* Cd1 N1 Sb1 Si1 [P3m1, no. 156], (11-20) facet, 9.8 Å film: DFT (LDA) calculated band gap 0.7 eV
* CoNi2Si6 [Immm], (001) surface, 22.6 Å film: DFT (LDA) (remark: doubtful: it includes the strain energy of another functional's geometry) surface formation energy 1.8 J/m2
* K2S [Fm-3m], (111) surface, 12.5 Å film: MACE-MPA-0 (machine-learned potential) surface formation energy 0.2 J/m2
* PbSn [Cm]: DFT-PBEsol average distance from Pb to its 4 nearest neighbors 2.936 Å
* orthorhombic platinum silicide [Pnma, no. 62]: DFT-PBE electronic DOS in a window of about ±0.4 eV centered on the Fermi energy 0.238 states/eV per atom
* C3 Mo1 Si2 [Imm2, no. 44], (0 1 0) facet, 9.7 Å film: DFT-PBE electronic DOS in a window of about ±0.2 eV centered on the Fermi energy 0.355 states/eV per atom
* cobalt [Fd-3m, no. 227], Rh substitutional (RhCo) (16-fold site), 1 in 24: SevenNet-0 (machine-learned potential) substitution energy -0.2 eV
* cuprite (cuprous oxide), (1 1 1) facet, 7.3 Å film: PBE+U+D3(BJ) (remark: doubtful: it includes the strain energy of another functional's geometry) surface formation energy 1.3 J/m2
* Br1 Cl1 H8 I2 Li4 O4 [Pm, no. 6]: MACE-MPA-0 (machine-learned potential) mean atomic volume 15 Å³ per atom
* Hf1 S2 Se2 Sn1 [P3m1, no. 156], neutral antisite Sn on the S sublattice (SnS) (next to 3 Sn), 24-atom cell: PBE+D3(BJ) (remark: doubtful) net μ_spin per cell 0.418 μ_B, highest spin moment of any atom 0.048 μ_B
* Au1 In2 Ni2 [P3m1, no. 156], (11-20) facet, 8.6 Å film: MACE-MPA-0 (machine-learned potential) surface formation energy 0.9 J/m2
* Bi1 Li2 Nb1 O6 [R-3, no. 148], (11-20) facet, 10.4 Å film: DFT-PBE ionization potential 7.1 eV
* As1 Mg6 P3 [R-3m, no. 166]: DFT-PBEsol (remark: doubtful) average high-frequency dielectric constant 8.671, mean long-wavelength refractive index 2.945
* Al2 Co1 Ru1 [P4/mmm, no. 123], (1 1 0) facet, 10.3 Å film: r2SCAN+rVV10 calculated band gap 0.0 eV
* C40 niobium disilicide, (0001) facet, 8.8 Å film: DFT-PBE electronic DOS in a window of about ±0.2 eV centered on the Fermi energy 0.767 states/eV per atom
* indium arsenide [P3m1, no. 156], neutral missing In atom (VIn), 36-atom cell: DFT-PBEsol (remark: doubtful) net μ_spin per cell 0.945 μ_B